First-principles data

GFN1-xTB (tight binding) gives 2H-tungsten disulfide in P6_3/mmc (+2% strain applied along the [1-100] axis) (remark: doubtful: it relaxed to a cell whose proportions differ from the given one's by over 8%) a strain-induced change in total energy of 3.955 meV atom⁻¹ and a σ (uniaxial, tension positive) of 3.643 GPa.